W4Se7Te (space group Pm) by GFN1-xTB (tight binding) -> computed largest energy gap near the Fermi level 0.965 eV, computed highest occupied to lowest unoccupied eigenvalue gap 0.965 eV
MoWO₆ (space group Pmc2₁, no. 26) by PBE -> computed VBM–CBM gap 1.32 eV
Si4Ge3C (space group P-43m), N substituting for Ge, 1 in 12 by PBEsol -> a-axis lattice constant 5.166 Å, average bond length at the dopant site (4 nearest neighbors) 1.972 Å, atomic volume change ΔΩ/Ω_0 -4.694 %
SnSi₂O₆ (space group C2, no. 5), In_Sn, 1 in 4 by r2SCAN (remark: doubtful: it includes the strain energy of another functional's geometry) -> substitution energy 2.49 eV